Computed values

| Crystal | Symmetry | System | Functional | Remark | Result |
|---|---|---|---|---|---|
| TaC(100)-supported Mo_5 cluster (bare support) | - | unreacted with the surface | r2SCAN+rVV10 | this method missed its lab check | energy of the heaped or upright form less the flat-lying form -0.16 eV |
| Mo | Im-3m | suspended 1.69 nm diameter [100]-oriented nanowire, periodic cell containing 45 atoms | PBEsol on rescaled r2SCAN geometries | this method missed its lab check on elements' work functions | WF 4.16 eV |
| host-network oxygen near the interface of a-In3GaZn2O8 covered by a-Al2O3 | - | 1.4 Å into the amorphous In3GaZn2O8 from interface 2, total charge +1, reaction: O-H → H on another O, sought towards the channel's middle | r2SCAN | one path at one site in one model; not checked against measurements | barrier for the forward reaction 0.29 eV; activation energy of the reverse reaction 0.85 eV; reaction energy -0.56 eV |
| intermetallic CaRhIn4 | Pmma | structure optimized with r2SCAN, axes chosen so that a > c > b | HSE06 | - | Sharvin conductance per unit area through the (111) plane 0.297 ×10¹⁵ S/m² |